Computed values

| Compound | Symmetry | System | Functional | Remark | Result |
|---|---|---|---|---|---|
| lead zirconium titanium oxide (Pb2ZrTiO6) | R3m | bismuth on the titanium site | r²SCAN | this charge state isn't settled | minimum Bi–O interatomic distance in charge state +1 2.04 Å; Bi off-site displacement, q = +1 0.09 Å; minimum Bi–O interatomic distance in charge state -1 2.25 Å; Bi off-site displacement, q = -1 0.02 Å |
| zircon-type HfSiO4 | - | bismuth on the silicon site | DD-RSH-CAM | - | minimum Bi–O interatomic distance in charge state -4 2.26 Å; Bi off-site displacement, q = -4 0.83 Å; minimum Bi–O interatomic distance in charge state -5 2.37 Å; Bi off-site displacement, q = -5 1.03 Å |
| cubic SrTiO3 | - | bismuth on the titanium site | DD-RSH-CAM | this charge state isn't settled | minimum Bi–O interatomic distance in charge state +1 2.02 Å; Bi off-site displacement, q = +1 0.00 Å; minimum Bi–O interatomic distance in charge state -1 2.18 Å; Bi off-site displacement, q = -1 0.03 Å |